Computed values

[HSE06 ΔSCF on r²SCAN geometries] amorphous indium zinc oxide with an atomic In:Zn ratio of 1:5, Zn atom (neighbours O at 1.97, 1.98 and 1.99 Å; H at 1.66 Å; nearest metal Zn at 2.80 Å; 1.66 Å from the defect) at interstitial H (charge -1; as H on metal; nearest metals Zn at 1.7 Å, Zn at 1.7 Å, Zn at 2.9 Å, Zn at 3.1 Å and Zn at 3.2 Å) (remark: not checked against measurements; a learned potential made the glass; usually not the lowest form at this charge; without the cell's charged background, about 0.2 eV higher per unit of positive charge): Zn 2p core-level shift (CLS) from the mean Zn binding energy in the pristine film = 0.01 eV
[HSE06 ΔSCF on r²SCAN geometries] amorphous indium zinc oxide with an atomic In:Zn ratio of 1:3, Zn atom (neighbours O at 1.98, 2.00 and 2.03 Å; H at 1.59 Å; nearest metal Zn at 2.92 Å; 1.59 Å from the defect) at an O vacancy holding one H (charge -1; as H on metal; the missing O was bonded to 1 In and 3 Zn; nearest metals In at 1.7 Å, Zn at 1.9 Å, Zn at 2.0 Å, Zn at 2.2 Å and Zn at 3.1 Å) (remark: not checked against measurements; a learned potential made the glass; it may ionize in a larger cell; metals trap two of the electrons, and in HSE06 such forms are almost never as stable as charge +1; without the cell's charged background, about 0.2 eV higher per unit of positive charge): Zn 2p core-level shift (CLS) from the mean Zn binding energy in the pristine film = 0.14 eV
[HSE06 ΔSCF on r²SCAN geometries] a-InGaZnO (In:Ga:Zn = 2:1:2), metal with a share of the trapped electrons at an O vacancy holding one H (charge -1; with two electrons trapped on metals) (remark: not checked against measurements; a learned potential made the glass; without the cell's charged background, about 0.2 eV higher per unit of positive charge; most sites may ionize in a larger cell; some sites include a lasting rearrangement of the glass; most sites are probably less stable than at charge +1): average Zn 2p binding energy shift for 5 sites occupied by Zn, with respect to the Zn average in the defect-free film = -0.03 eV, minimum Zn 2p core-level shift (CLS) across 5 Zn sites, referenced to the mean Zn binding energy in the defect-free film = -0.48 eV, Zn 2p core-level binding energy shift relative to the Zn average in the defect-free film (maximum over 5 sites where the atom is Zn) = 0.45 eV
[LAK ΔSCF on r²SCAN geometries] amorphous Ga-Zn oxide (Ga:Zn = 1:5), Zn atom (with a share of the trapped electrons; neighbours O at 1.94, 2.01 and 2.22 Å; nearest metal Zn at 2.32 Å; 2.02 Å from the defect) at an O vacancy holding one H (charge -1; as H on metal; the missing O was bonded to 5 Zn; nearest metals Zn at 2.0 Å, Zn at 2.0 Å, Zn at 2.2 Å, Zn at 2.4 Å and Zn at 2.5 Å) (remark: not checked against measurements; a learned potential made the glass; it may ionize in a larger cell; metals trap two of the electrons, and in HSE06 such forms are almost never as stable as charge +1; without the cell's charged background, about 0.2 eV higher per unit of positive charge): Zn 2p core-level shift (CLS) from the mean Zn binding energy in the pristine film = -0.63 eV
[HSE06 ΔSCF on r²SCAN geometries] a-InGaZnO (In:Ga:Zn = 2:1:3), Zn atom (neighbours O at 1.97, 1.99 and 2.06 Å; H at 1.63 Å; nearest metal Zn at 2.81 Å; 1.63 Å from the defect) at interstitial H (charge -1; as H on metal; nearest metals Zn at 1.6 Å, Zn at 1.7 Å, Zn at 2.8 Å, Zn at 2.8 Å and Ga at 3.0 Å) (remark: not checked against measurements; a learned potential made the glass; usually not the lowest form at this charge; without the cell's charged background, about 0.2 eV higher per unit of positive charge): Zn 2p core-level shift (CLS) from the mean Zn binding energy in the pristine film = 0.16 eV
[HSE06 ΔSCF on r²SCAN geometries] amorphous gallium zinc oxide with an atomic Ga:Zn ratio of 1:1, Zn atom (neighbours O at 1.92, 1.95 and 1.97 Å; H at 1.63 Å; nearest metal Ga at 3.09 Å; 1.63 Å from the defect) at an O vacancy holding one H (charge -1; as H on metal; the missing O was bonded to 1 Ga and 3 Zn; nearest metals Zn at 1.7 Å, Zn at 1.9 Å, Ga at 2.2 Å, Zn at 2.6 Å and Ga at 3.2 Å) (remark: not checked against measurements; a learned potential made the glass; metals trap two of the electrons; without the cell's charged background, about 0.2 eV higher per unit of positive charge): Zn 2p core-level shift (CLS) from the mean Zn binding energy in the pristine film = -0.26 eV
[LAK ΔSCF on r²SCAN geometries] a-InGaZnO (In:Ga:Zn = 1:1:2), Zn atom (neighbours O at 1.87, 1.96 and 1.98 Å; nearest metal In at 3.19 Å; 2.28 Å from the defect) at an O vacancy (charge +2; the missing O was bonded to 2 In and 2 Zn; nearest metals Zn at 2.3 Å, In at 2.3 Å, In at 2.4 Å, Zn at 2.9 Å and Zn at 3.2 Å) (remark: not checked against measurements; a learned potential made the glass; includes a lasting rearrangement of the glass; without the cell's charged background, about 0.2 eV higher per unit of positive charge): Zn 2p core-level shift (CLS) from the mean Zn binding energy in the pristine film = 1.02 eV
[LAK ΔSCF on r²SCAN geometries] a-InGaZnO (In:Ga:Zn = 3:1:2), Zn atom (neighbours O at 1.95, 1.95 and 2.03 Å; H at 1.66 Å; nearest metal Ga at 2.90 Å; 1.66 Å from the defect) at an O vacancy holding two H (charge 0; as two H on metals; the missing O was bonded to 1 In and 2 Zn; nearest metals Zn at 2.0 Å, In at 2.0 Å, Zn at 2.3 Å, In at 3.2 Å and Ga at 3.5 Å) (remark: not checked against measurements; a learned potential made the glass): Zn 2p core-level shift (CLS) from the mean Zn binding energy in the pristine film = 0.52 eV